DFT results

germanium selenide, two-dimensional (2D) nanosheet | HSE06+D3(BJ) (remark: doubtful) | electron affinity 3.58 eV
Cl6FeSc, two-dimensional (2D) nanosheet | DFT-PBEsol | electron affinity 6.63 eV